Formula	Space group	Case	Method	Result
N2SeS2O2	P21, no. 4	-	r2SCAN+D4	volume per atom 18 Å³/atom
RhPS	Pmn21	-	DFT (PBE)	magnetic moment per atom 0.0 μB/atom
K2CuP	Cmcm, no. 63	-	DD-RSH-CAM with spin-orbit coupling	calculated DD-RSH-CAM minimum direct gap minus fundamental gap 0.14 eV
Na3NiSbO5	C2/m	double counting: following, kelvin: 600	PBEsol+DMFT at 600 K	percentage of magnetic-ion-derived states at the poorer edge of the DMFT gap Eg, reported as 0 if Eg is zero or set by a wide band 0.0 %